Computed values

| Crystal | Case | Method | Remark | Result |
|---|---|---|---|---|
| OH-covered amorphous SiO2 (4.1 nm⁻²) | etch step (*O)3Si(OH) + HF(g) + NH3(g) → (*O)2SiF(OH) + *OH + NH3(g) (HF breaking the Si-O back bond, with NH3 as the proton's relay), Si site, starting Si-O bonds (Å): 1.60, 1.63, 1.64, 1.64, cell 1.45 nm² | RPBE//r2SCAN+rVV10 | r2SCAN+rVV10 missed its lab check on barriers; a higher saddle may lie on the way; one patch of a glass that a learned potential made; one site of one small amorphous model; the saddle covers only a later part of the step; the surface is metastable, as it has a lower form | intrinsic barrier from the adsorbed state 1.28 eV; relative energy of the transition state, with the separated reactants as zero 0.08 eV |
| F-Ge(100) surface (2×1, 1 F on each dimer atom) | etch step (*Ge)2(*GeF)GeF + H2O(g) + H2O(g) → (*Ge)2(*GeF)Ge(OH) + HF(g) + H2O(g) (H2O replacing F, with a second H2O as the proton's relay), cell area 1.28 nm² | HSE06-D3(BJ)//r2SCAN+rVV10 with a CCSD(T) cluster correction | r2SCAN+rVV10 missed its lab check on barriers | ΔE‡ relative to the adsorbed reactants 0.50 eV; transition-state energy minus the sum of the isolated reactant energies -0.79 eV; reverse barrier from the adsorbed products 0.27 eV; ΔE_overall (maximum of later-state minus earlier-state energy, incl. desorption) 1.40 eV |